[r2SCAN + a Boltzmann size-effect model] 2H AlCu3 martensite, (101) top surface, current along [010], single crystal with fully diffuse surfaces, with the a axis shorter than b (remark: not checked against measurements; its bulk resistivity comes from a calculation that missed its lab check): thin-film resistivity at 295 K and 5 nm thickness = 13.7 μΩ cm, thin-film resistivity at 295 K and 10 nm thickness = 9.71 μΩ cm, thin-film resistivity at 295 K and 20 nm thickness = 7.47 μΩ cm